reduced-density amorphous InGaZnO₄ (ρ = 5.53 g cm⁻³), O atom (bonded to 1 Ga and 2 Zn; to 1 Ga and 3 Zn without the defect; 3.80 Å from the defect) at interstitial H (charge -1; as H on metal; nearest metals Zn at 1.8 Å, In at 1.9 Å, Zn at 2.5 Å, Ga at 2.8 Å and In at 3.1 Å) by DFT (r2SCAN) (remark: not checked against measurements; a learned potential made the glass; usually not the lowest form at this charge; without the cell's charged background, about 0.2 eV higher per unit of positive charge; with the core hole its sign may differ) → O 1s binding energy shift in the initial-state approximation, relative to the O mean in the pristine film 0.36 eV, initial-state oxygen 1s core-electron binding energy minus that of the same atom without the defect -0.26 eV
amorphous In-Ga-Zn oxide (In:Ga:Zn = 1:1:4), O atom (bonded to 3 Zn; 3.75 Å from the defect) at an O vacancy holding one H (charge +1; as H on metal; the missing O was bonded to 1 In, 1 Ga and 2 Zn; nearest metals Ga at 1.9 Å, Zn at 2.0 Å, In at 2.5 Å, Zn at 2.6 Å and Zn at 3.3 Å) by DFT (r2SCAN) (remark: not checked against measurements; a learned potential made the glass; without the cell's charged background, about 0.2 eV higher per unit of positive charge; with the core hole its sign may differ) → O 1s binding energy shift in the initial-state approximation, relative to the O mean in the pristine film -0.07 eV, initial-state oxygen 1s core-electron binding energy minus that of the same atom without the defect -0.01 eV
amorphous multicomponent oxide with In, Ga and Zn cations in a mole ratio of 1:3:6, O atom (neighbours Ga at 1.88 Å (which has 4 O), Zn at 1.98 Å (4 O), Zn at 2.10 Å (4 O), In at 2.25 Å (5 O)), defect-free, quenched sample 2 by DFT (r2SCAN) (remark: not checked against measurements; a learned potential made the glass) → O 1s binding energy shift in the initial-state approximation, relative to the O mean in the pristine film 0.56 eV
amorphous multicomponent oxide with In, Ga and Zn cations in a mole ratio of 5:1:3, O atom (neighbours In at 2.07 Å (which has 5 O), In at 2.12 Å (6 O), In at 2.23 Å (5 O), In at 2.28 Å (5 O); 2.43 Å from the defect) at an O vacancy (charge +2; the missing O was bonded to 3 In; nearest metals In at 2.1 Å, In at 2.4 Å, In at 2.5 Å, Ga at 3.1 Å and Zn at 3.5 Å) by DFT (r2SCAN) (remark: not checked against measurements; a learned potential made the glass; without the cell's charged background, about 0.2 eV higher per unit of positive charge; with the core hole its sign may differ) → O 1s binding energy shift in the initial-state approximation, relative to the O mean in the pristine film 0.39 eV, initial-state oxygen 1s core-electron binding energy minus that of the same atom without the defect 0.80 eV
amorphous In-Zn oxide (In:Zn = 1:1), O atom (bonded to 3 In; 3.32 Å from the defect) at an O vacancy holding two H (charge 0; as two H on metals; the missing O was bonded to 4 In; nearest metals In at 2.1 Å, In at 2.1 Å, In at 2.3 Å, In at 2.5 Å and In at 3.5 Å) by DFT (r2SCAN) (remark: not checked against measurements; a learned potential made the glass; includes a lasting rearrangement of the glass; with the core hole its sign may differ) → O 1s binding energy shift in the initial-state approximation, relative to the O mean in the pristine film -0.44 eV, initial-state oxygen 1s core-electron binding energy minus that of the same atom without the defect -0.01 eV
amorphous multicomponent oxide with In, Ga and Zn cations in a mole ratio of 1:3:2, O atom (bonded to 1 In, 2 Ga and 1 Zn; 2.80 Å from the defect) at interstitial H (charge +1; as a hydroxyl; nearest metals Zn at 2.4 Å, Zn at 2.5 Å, Ga at 2.6 Å, Zn at 2.7 Å and In at 2.7 Å) by DFT (r2SCAN) (remark: not checked against measurements; a learned potential made the glass; without the cell's charged background, about 0.2 eV higher per unit of positive charge; with the core hole its sign may differ) → O 1s binding energy shift in the initial-state approximation, relative to the O mean in the pristine film 0.28 eV, initial-state oxygen 1s core-electron binding energy minus that of the same atom without the defect 0.06 eV
amorphous In-Ga-Zn oxide (In:Ga:Zn = 2:1:3), O atom (bonded to 1 In, 1 Ga and 2 Zn; 3.32 Å from the defect) at an O vacancy holding one H (charge -1; as H on metal; the missing O was bonded to 1 In, 1 Ga and 2 Zn; nearest metals In at 1.9 Å, Ga at 1.9 Å, Zn at 2.4 Å, Zn at 2.4 Å and Zn at 3.4 Å) by DFT (r2SCAN) (remark: not checked against measurements; a learned potential made the glass; it may ionize in a larger cell; metals trap two of the electrons, and in HSE06 such forms are almost never as stable as charge +1; without the cell's charged background, about 0.2 eV higher per unit of positive charge; with the core hole its sign may differ) → O 1s binding energy shift in the initial-state approximation, relative to the O mean in the pristine film 0.22 eV, initial-state oxygen 1s core-electron binding energy minus that of the same atom without the defect 0.01 eV
amorphous multicomponent oxide with In, Ga and Zn cations in a mole ratio of 4:2:3, O atom (bonded to 2 In, 1 Ga and 1 Zn; 2.81 Å from the defect) at interstitial H (charge -1; as a hydroxyl; nearest metals Zn at 2.7 Å, Ga at 2.7 Å, Zn at 2.7 Å, In at 2.8 Å and In at 3.0 Å) by DFT (r2SCAN) (remark: not checked against measurements; a learned potential made the glass; metals trap two of the electrons, and in HSE06 such forms are almost never as stable as charge +1; includes a lasting rearrangement of the glass; without the cell's charged background, about 0.2 eV higher per unit of positive charge; with the core hole its sign may differ) → O 1s binding energy shift in the initial-state approximation, relative to the O mean in the pristine film 0.26 eV, initial-state oxygen 1s core-electron binding energy minus that of the same atom without the defect 0.02 eV
amorphous indium gallium oxide with an atomic In:Ga ratio of 3:1, O atom (bonded to 4 In; 3.23 Å from the defect) at an O vacancy (charge 0; the missing O was bonded to 2 In and 1 Ga; nearest metals Ga at 1.6 Å, In at 2.0 Å, In at 2.6 Å, In at 2.9 Å and In at 3.7 Å) by DFT (r2SCAN) (remark: not checked against measurements; a learned potential made the glass; with the core hole its sign may differ) → O 1s binding energy shift in the initial-state approximation, relative to the O mean in the pristine film -0.01 eV, initial-state oxygen 1s core-electron binding energy minus that of the same atom without the defect 0.06 eV
amorphous gallium zinc oxide with an atomic Ga:Zn ratio of 2:1, O atom (bonded to 3 Ga; 3.66 Å from the defect) at an O vacancy holding two H (charge +2; as one H on metal and a hydroxyl; the missing O was bonded to 3 Ga; nearest metals Ga at 1.6 Å, Ga at 2.0 Å, Ga at 2.3 Å, Zn at 3.1 Å and Ga at 3.2 Å) by DFT (r2SCAN) (remark: not checked against measurements; a learned potential made the glass; without the cell's charged background, about 0.2 eV higher per unit of positive charge; with the core hole its sign may differ) → O 1s binding energy shift in the initial-state approximation, relative to the O mean in the pristine film 0.60 eV, initial-state oxygen 1s core-electron binding energy minus that of the same atom without the defect 0.28 eV
amorphous indium zinc oxide with an atomic In:Zn ratio of 1:5, O atom (bonded to 4 Zn; 3.64 Å from the defect) at interstitial H (charge -1; as a hydroxyl; nearest metals Zn at 2.4 Å, Zn at 2.5 Å, Zn at 2.5 Å, Zn at 2.5 Å and Zn at 2.6 Å) by DFT (r2SCAN) (remark: not checked against measurements; a learned potential made the glass; it may ionize in a larger cell; metals trap two of the electrons, and in HSE06 such forms are almost never as stable as charge +1; without the cell's charged background, about 0.2 eV higher per unit of positive charge; with the core hole its sign may differ) → O 1s binding energy shift in the initial-state approximation, relative to the O mean in the pristine film -0.34 eV, initial-state oxygen 1s core-electron binding energy minus that of the same atom without the defect -0.19 eV
amorphous multicomponent oxide with In, Ga and Zn cations in a mole ratio of 3:1:2, O atom (bonded to 2 In and 1 Ga; 2.73 Å from the defect) at interstitial H (charge -1; as H on metal; nearest metals Zn at 1.7 Å, Zn at 1.7 Å, In at 3.0 Å, In at 3.2 Å and Ga at 3.3 Å) by DFT (r2SCAN) (remark: not checked against measurements; a learned potential made the glass; the structure isn't a minimum in HSE06; usually not the lowest form at this charge; includes a lasting rearrangement of the glass; without the cell's charged background, about 0.2 eV higher per unit of positive charge; with the core hole its sign may differ) → O 1s binding energy shift in the initial-state approximation, relative to the O mean in the pristine film -0.35 eV, initial-state oxygen 1s core-electron binding energy minus that of the same atom without the defect -0.05 eV